Computed values

a free-standing (001) film of 6 cation layers cut from polar orthorhombic (Pca21) Hf0.5Zr0.5O2 (polar axis c, Hf and Zr in alternate planes, with 1 × (NH2⁻ added on the positive face and H⁺ added on the negative face) per 26 Å² cell) was studied in r2SCAN+rVV10 (remark: not checked against measurements; rough, as the bare film leaves this phase), where its energy change from the bare film (per pair of charges put on the faces, taking up NH3, negative if favorable) equals -0.452 eV. an isolated slab with 6 metal-atom layers built from bulk ferroelectric Pca21 HfO<sub>2</sub> in the (010) orientation (polar direction c, surface excess of 2 O per 26 Å² on each side, as peroxo species) was studied in one-shot HSE06 on r2SCAN+rVV10 orbitals and geometries (remark: not checked against measurements; the bare film is only metastable), where its energy change from the bare film (per O added as a peroxide, taking up O2, negative if favorable) equals 0.290 eV and its change in ionisation energy from the bare film (from the bulk band edge, mean of both faces) equals 1.05 eV. Within one-shot HSE06 on r2SCAN+rVV10 orbitals and geometries, an unsupported (010) nanosheet comprising 6 cationic layers of antipolar Pbca-ZrO<sub>2</sub> (2 oxygen per 51 Å² of each face exchanged for 2 fluorine apiece, indices for lattice parameters 10.1, 5.3 and 5.1 Å) (remark: not checked against measurements; the bare film is only metastable) is found to have an energy change from the bare film (per O replaced by 2 F, taking up HF and giving off H2O, negative if favorable) of -2.690 eV and a change in ionisation energy from the bare film (from the bulk band edge, mean of both faces) of -0.61 eV.